r²SCAN-D4//ωB97X-D3(BJ) gives the gas-phase reaction HfCp2Cl2 + Si(NH2)4 → Hf(NH2)Cp2Cl + SiCl(NH2)3 (second reactant: a molecular model of an amino group; surface modeled: silicon nitride) (remark: not checked against measurements; part of the path wasn't followed, so the barrier may be higher) a 298 K activation enthalpy for the singlet channel measured from the separated-reactant asymptote of 87.1 kJ/mol.

ωB97M-V//ωB97X-D3(BJ) predicts that the gas-phase protolysis Ta(CH3O)4(OH) + H2O → Ta(CH3O)3(OH)2 + CH3OH (remark: this method missed its lab check on activation energies; the saddle lies below the separated products) has a 298 K activation enthalpy for the singlet channel measured from the separated-reactant asymptote of -18.0 kJ/mol.

r²SCAN-D4//ωB97X-D3(BJ) gives the gas-phase ligand exchange Mo((CH3)3CN)2(N(CH3)2)2 + SiH(CH3)3 → MoH((CH3)3CN)2(N(CH3)2) + Si(CH3)3(N(CH3)2) (remark: not checked against measurements) a 298 K activation enthalpy for the singlet channel measured from the separated-reactant asymptote of 61.3 kJ/mol.

PW6B95-D3(BJ)//ωB97X-D3(BJ) gives the gas-phase oxidative addition Rh(EtCp)(CO) + CH3OH → RhH(CH3O)(EtCp)(CO) (remark: the same calculation in ωB97M-V missed its lab check on activation energies) a 298 K activation enthalpy for the singlet channel measured from the separated-reactant asymptote of 10.5 kJ/mol.

PBE0-D3(BJ)//ωB97X-D3(BJ) predicts that the ligand redistribution Ti(CH3)Cl3(g) + SiH2Cl2(g) → TiHCl3(g) + SiHCl2CH3(g) (remark: not checked against measurements) has a 298 K activation enthalpy for the singlet channel measured from the separated-reactant asymptote of 88.1 kJ/mol.

PW6B95-D3(BJ)//ωB97X-D3(BJ) gives the SiH2Cl2 silylation of the tantalum precursor Ta((CH3)3CN)(N(CH3)2)3 in the gas phase, forming Ta((CH3)3CN)(N(CH3)2)2(SiHCl2) and releasing HN(CH3)2 (remark: not checked against measurements) a 298 K activation enthalpy for the singlet channel measured from the separated-reactant asymptote of 80.8 kJ/mol.

ωB97M-V//ωB97X-D3(BJ) gives the gas-phase ligand exchange Ga(CH3)3 + Si(CH3)3(N(CH3)2) → Ga(N(CH3)2)(CH3)2 + Si(CH3)4 (remark: not checked against measurements) a 298 K activation enthalpy for the singlet channel measured from the separated-reactant asymptote of 103.9 kJ/mol.

ωB97M-V//ωB97X-D3(BJ) predicts that the ligand redistribution SnH(CH3)3(g) + SiH4(g) → SnH2(CH3)2(g) + SiH3CH3(g) (remark: not checked against measurements) has a 298 K activation enthalpy for the singlet channel measured from the separated-reactant asymptote of 255.6 kJ/mol.

PW6B95-D3(BJ)//ωB97X-D3(BJ) predicts that the ligand redistribution SiBr4(g) + GeH4(g) → SiHBr3(g) + GeH3Br(g) (remark: not checked against measurements) has a 298 K activation enthalpy for the singlet channel measured from the separated-reactant asymptote of 177.0 kJ/mol.

r²SCAN-D4//ωB97X-D3(BJ) gives the ligand redistribution WH(CH3)5(g) + AlH3(g) → WH2(CH3)4(g) + AlH2(CH3)(g) (remark: not checked against measurements; the saddle lies below the separated products) a 298 K activation enthalpy for the singlet channel measured from the separated-reactant asymptote of -121.2 kJ/mol.

r²SCAN-D4//ωB97X-D3(BJ) predicts that the gas-phase protolysis Ni(CH2CHCH2)Cp + CH3CH2OH → Ni(CH3CH2O)Cp + CH3CHCH2 (remark: the same calculation in ωB97M-V missed its lab check on activation energies) has an enthalpy barrier at 298 K with respect to the free reactants on the triplet potential energy surface of 69.9 kJ/mol.

CCSD(T)//ωB97X-D3(BJ) gives the protonolysis reaction SiH2ClF(g) + HF(g) → SiH2F2(g) + HCl(g) (remark: the same calculation in ωB97M-V missed its lab check on activation energies) a 298 K activation enthalpy for the singlet channel measured from the separated-reactant asymptote of 99.4 kJ/mol.

PW6B95-D3(BJ)//ωB97X-D3(BJ) gives the protonolysis reaction SiHI(CH3)2(g) + HI(g) → SiHI2CH3(g) + CH4(g) (remark: the same calculation in ωB97M-V missed its lab check on activation energies) a 298 K activation enthalpy for the singlet channel measured from the separated-reactant asymptote of 144.5 kJ/mol.

r²SCAN-D4//ωB97X-D3(BJ) gives the protonolysis reaction SiF4(g) + CH3C(O)OH(g) → SiF3OC(CH3)(O)(g) + HF(g) (remark: the same calculation in ωB97M-V missed its lab check on activation energies; the saddle lies below the separated products; part of the path wasn't followed, so the barrier may be higher) a 298 K activation enthalpy for the singlet channel measured from the separated-reactant asymptote of 26.8 kJ/mol.

ωB97M-V//ωB97X-D3(BJ) gives the gas-phase protolysis Rh(EtCp)(CO)2 + CH3SH → Rh(CH3S)(CO)2 + EtCpH (EtCpH: 1-ethylcyclopentadiene) (remark: this method missed its lab check on activation energies; the saddle lies below the separated products; part of the path wasn't followed, so the barrier may be higher) a 298 K activation enthalpy for the singlet channel measured from the separated-reactant asymptote of 76.5 kJ/mol.

PBE0-D3(BJ)//ωB97X-D3(BJ) gives the gas-phase ligand exchange Ti(CH3)Cl3 + SiH(CH3)3 → TiHCl3 + Si(CH3)4 (remark: not checked against measurements) a 298 K activation enthalpy for the singlet channel measured from the separated-reactant asymptote of 103.5 kJ/mol.

PBE0-D3(BJ)//ωB97X-D3(BJ) gives the protonolysis reaction MoO2Cl2(g) + CH3SH(g) → MoO2(CH3S)Cl(g) + HCl(g) (remark: the same calculation in ωB97M-V missed its lab check on activation energies) a 298 K activation enthalpy for the singlet channel measured from the separated-reactant asymptote of 39.7 kJ/mol.

ωB97M-V//ωB97X-D3(BJ) gives the gas-phase protolysis SiCl3OH + H2O → SiCl2(OH)2 + HCl (remark: this method missed its lab check on activation energies; part of the path wasn't followed, so the barrier may be higher) a 298 K activation enthalpy for the singlet channel measured from the separated-reactant asymptote of 63.0 kJ/mol.

PW6B95-D3(BJ)//ωB97X-D3(BJ) gives the protonolysis reaction SiH(CH3)3(g) + CH3CH2OH(g) → Si(CH3)3(OCH2CH3)(g) + H2(g) (remark: the same calculation in ωB97M-V missed its lab check on activation energies) a 298 K activation enthalpy for the singlet channel measured from the separated-reactant asymptote of 139.9 kJ/mol.

ωB97M-V//ωB97X-D3(BJ) gives IrCl3 + SiH3N(CH3)2 → Ir(N(CH3)2)Cl2 + SiH3Cl (ligand exchange, gas phase) (remark: not checked against measurements; strong spin-orbit coupling is left out) a 298 K activation enthalpy for the singlet channel measured from the separated-reactant asymptote of -65.3 kJ/mol.

ωB97M-V//ωB97X-D3(BJ) gives the gas-phase abstraction Cu(dmap)2 + CH3 → Cu(CH3N(CH3)CH2C(CH3)O)(dmap) + CH4 (dmap: 1-dimethylamino-2-propoxide) (remark: this method missed its lab check on activation energies; spin-contaminated) a 298 K activation enthalpy for the singlet channel measured from the separated-reactant asymptote of 21.2 kJ/mol.

PBE0-D3(BJ)//ωB97X-D3(BJ) predicts that the gas-phase conversion of Ir(acac)(cod) to IrH(SiHCl2)(acac)(cod) via oxidative addition of SiH2Cl2 (acac: acetylacetonate, cod: 1,5-cyclooctadiene) (remark: the same calculation in ωB97M-V missed its lab check on activation energies) has a 298 K activation enthalpy for the singlet channel measured from the separated-reactant asymptote of -2.3 kJ/mol.

CCSD(T)//ωB97X-D3(BJ) predicts that the bimolecular gas-phase abstraction step Cl + RhH(CO)4 → Rh(CO)4 + HCl (remark: the same calculation in ωB97M-V missed its lab check on activation energies; its basis overbinds saddles with such heavy atoms, so the barrier is probably too low) has a ΔH‡(298 K) relative to separated reactants on the doublet surface of -56.4 kJ/mol.

ωB97M-V//ωB97X-D3(BJ) predicts that the gas-phase oxidative addition of SiH2Cl2 to the iridium complex Ir(hfac)(CO)2, yielding IrH(SiHCl2)(hfac)(CO)2 (hfac: hexafluoroacetylacetonate) (remark: this method missed its lab check on activation energies) has a 298 K activation enthalpy for the singlet channel measured from the separated-reactant asymptote of 46.8 kJ/mol.

PBE0-D3(BJ)//ωB97X-D3(BJ) predicts that the gas-phase oxidative addition of CH3CH2I to Rh(Me-amd)(CO)2, giving Rh(Me-amd)(C2H5)I(CO)2 (Me-amd: N,N'-dimethylacetamidinate) (remark: the same calculation in ωB97M-V missed its lab check on activation energies; backside and radical paths weren't searched) has a 298 K activation enthalpy for the singlet channel measured from the separated-reactant asymptote of 149.0 kJ/mol.

PW6B95-D3(BJ)//ωB97X-D3(BJ) gives the gas-phase oxidative addition CoCp(CO) + HBr → CoHCpBr(CO) (remark: the same calculation in ωB97M-V missed its lab check on activation energies) an enthalpy barrier at 298 K with respect to the free reactants on the triplet potential energy surface of 10.9 kJ/mol.

r²SCAN-D4//ωB97X-D3(BJ) gives the gas-phase silylation MoHCp(CO)3 + Si2H6 → Mo(SiH3)Cp(CO)3 + SiH4 (remark: not checked against measurements) a 298 K activation enthalpy for the singlet channel measured from the separated-reactant asymptote of 253.2 kJ/mol.

ωB97M-V//ωB97X-D3(BJ) predicts that the gas-phase ligand exchange Mo(CH3)2F4 + Al(CH3)3 → Mo(CH3)3F3 + Al(CH3)2F (remark: not checked against measurements; a lower saddle may exist) has a 298 K activation enthalpy for the singlet channel measured from the separated-reactant asymptote of -33.7 kJ/mol.

PBE0-D3(BJ)//ωB97X-D3(BJ) gives the protonolysis reaction Ta(CH3)2Cl2I(g) + HI(g) → Ta(CH3)Cl2I2(g) + CH4(g) (remark: the same calculation in ωB97M-V missed its lab check on activation energies) a 298 K activation enthalpy for the singlet channel measured from the separated-reactant asymptote of 24.0 kJ/mol.

PBE0-D3(BJ)//ωB97X-D3(BJ) predicts that the protonolysis reaction RuOF3I(g) + HI(g) → RuOF2I2(g) + HF(g) (remark: the same calculation in ωB97M-V missed its lab check on activation energies) has a 298 K activation enthalpy for the singlet channel measured from the separated-reactant asymptote of 24.7 kJ/mol.

ωB97M-V//ωB97X-D3(BJ) gives the gas-phase reaction Mo(MeCp)(CO)(NO) + C6H5OH → MoH(OC6H5)(MeCp)(CO)(NO) (second reactant: a molecular model of a phenolic hydroxyl; surface modeled: an oxidised carbon mask, or a resist) (remark: not checked against measurements) a 298 K activation enthalpy for the singlet channel measured from the separated-reactant asymptote of -11.7 kJ/mol.

ωB97M-V//ωB97X-D3(BJ) predicts that the gas-phase ligand exchange Ti(CH3)Cl3 + SiCl4 → TiCl4 + SiCl3CH3 (remark: not checked against measurements) has a 298 K activation enthalpy for the singlet channel measured from the separated-reactant asymptote of 151.2 kJ/mol.